Computed values

r2SCAN+rVV10 predicts that monoclinic Na2Ba(O2)2 (C2/m, No. 12) has a formation energy from the elements of -1.60 eV per atom.

r2SCAN+rVV10 predicts that orthorhombic K4P3 (Cmcm, No. 63) has a formation energy from the elements of -0.53 eV per atom.

HSE gives ScSF (Pmmn) a calculated E_gap of 2.67 eV.

r2SCAN with independent particles and HSE06's gap predicts that monoclinic NbSe2Br2 (C2/m, No. 12) has a polarization anisotropy of the absorption onset of 1.07 eV.

HSE predicts that triclinic PdTeBr2 (P-1, No. 2) has a calculated E_gap of 1.25 eV.

HSE gives orthorhombic K2AgInP2 (Ibam, No. 72) a calculated smallest direct gap of 2.19 eV.

GGA-PBEsol gives hexagonal Zr3Re3SiP2 (P-62m, No. 189) a ρ of 11.09 g/cm3 and a DOS at E_F of 0.30 per eV per atom.

r²SCAN predicts that orthorhombic LiCl (Pnma, No. 62) has a ρ of 1.69 g/cm3, a formation energy with respect to competing phases of 14 meV/atom and an atomisation energy per atom of 3.49 eV per atom. Measurements on LiCl (Fm-3m) find a cohesive energy of 689.66 kJ/mol, or 3.5739 eV per atom (standard enthalpy of atomisation at 298 K). Measurements on LiCl (rock-salt, Fm-3m) find a density of 2.07 g/cm³.

r²SCAN gives monoclinic TlSbS2 (P21/m, No. 11) an electron band mass of 0.35 mₑ.

r²SCAN gives tetragonal Ca2PtH4 (I4/mmm, No. 139) a cell volume per atom of 12.1 A^3/atom.

phonons alone in r2SCAN, at 300 K gives cubic Li2NiGa (F-43m, No. 216) a r2SCAN electron mean free path at 300 K of 9.9 nm.

r2SCAN+rVV10 predicts that CsAuIBr2 (I4/mmm) has a cell volume per atom of 36.0 A^3/atom.

r²SCAN gives trigonal BaSrSi4 (P-3m1, No. 164) (spin-restricted) a cell volume per atom of 24.5 A^3/atom.

r²SCAN predicts that cubic BeSc2S4 (Fd-3m, No. 227) (temperature: 300, grain: 50) has a lattice thermal conductivity along the most conductive direction at 300 K (BTE, r2SCAN) of 9.79 W/m-K, a smallest principal value of the lattice thermal conductivity tensor at 300 K from the Boltzmann transport equation with r²SCAN of 9.79 W/m-K, a lattice thermal conductivity anisotropy ratio κ_max/κ_min at 300 K (BTE, r2SCAN) of 1.00, a mean κ_lat at 300 K with no phonon–isotope scattering (r2SCAN phonon BTE) of 9.86 W/m-K, a mean fractional phonon linewidth at T = 300 K from r²SCAN Boltzmann transport calculations of 1.0 % and a coherence fraction κ_C/(κ_P + κ_C) at 300 K from r2SCAN BTE calculations of 3 %.

r2SCAN+rVV10 predicts that Ge4Si (I41/a) has an electron density-of-states effective mass of 1.26 mₑ, a lightest principal electron mass of 0.21 mₑ, an effective electron mass m_n* in the direction of largest mass of 0.22 mₑ, a vertical energy gap from the conduction band edge to the next band up of 0.80 eV, a valence-band DOS effective mass of 0.84 mₑ and a lowest hole effective mass in any crystal direction of 0.24 mₑ.

HSE gives trigonal AgBe3AlS5 (P31m, No. 157) a calculated E_gap of 3.26 eV.

r²SCAN gives tetragonal MgBeF4 (I41/a, No. 88) a compression modulus of 100 GPa.

r2SCAN, from the optical spectrum gives hexagonal BaCu (P63/mmc, No. 194) a Drude plasma frequency of 2.83 eV.

r²SCAN gives Rb2Ag2SeS (Amm2) a high-frequency dielectric constant ε_∞ (r2SCAN) of 4.26.

DD-r2SCANH with spin-orbit coupling predicts that tetragonal AgIF4 (I4/mcm, No. 140) has a calculated E_gap of 4.83 eV.

derived from G₀W₀@r2SCAN gives hexagonal Ge2Sb2Te5 (start: r²SCAN) a calculated abs(E_g(G0W0) − 0.8 eV) of 0.19 eV.

r²SCAN gives orthorhombic Sr2SnS3F2 (Pnma, No. 62) a net magnetization of 0.00 μB/atom.

r²SCAN gives Tc2Al2Si (P-3m1) a formation energy from the elements of -0.24 eV per atom.

r²SCAN predicts that cubic Sr6Mg2(CO4)(BO3)4 (Fd-3, No. 203) has a mean refractive index change per unit pressure of 1.61 10⁻³ per GPa, a stress-optical constant C_max of 2.71 per TPa, a maximum acousto-optic figure of merit M_2 for longitudinal waves of 0.28 10⁻¹⁵ s³/kg and a highest value of the Brillouin figure n⁷p²/(ρv) of 20.4 10⁻⁹ m² s/kg.

PBEsol, quasi-harmonic to first order gives orthorhombic NaZr2NbN4 (Cmmm, No. 65) a mean linear thermal expansivity at 300 K calculated with the PBEsol functional of 8.3 ppm/K, a linear thermal expansivity α averaged from 300 K to 1000 K using the PBEsol functional of 9.6 ppm/K, a Grüneisen γ (PBEsol, 300 K) of 1.91 and an α_V B_T (300 K, PBEsol) of 5.44 MPa/K.

r²SCAN predicts that orthorhombic Rb3PdAuO4 (Cmcm, No. 63) has a net magnetization of 0.00 μB/atom.

HSE06+D3 predicts that monoclinic LaMg2I7 (C2/m, No. 12) has a formation energy from the elements of -1.42 eV per atom.

r2SCAN+D3 gives orthorhombic Na2BeH4 (Fddd, No. 70) a cell volume per atom of 10.7 A^3/atom.

isotropic Eliashberg theory in PBEsol gives LaGeSi (I-4m2) an isotropic Migdal–Eliashberg critical temperature of 4.2 K.

r²SCAN predicts that trigonal HfBe2Ge2 (P-3m1, No. 164) has a formation energy from the elements of -0.21 eV per atom.

r2SCAN+rVV10 gives monoclinic Cs4Ge2ICl7 (Cm, No. 8) a cell volume per atom of 36.2 A^3/atom.

r2SCAN+rVV10, from the optical spectrum predicts that rhombohedral CaTaN2 (R-3m, No. 166) has a Drude plasma frequency of 5.40 eV.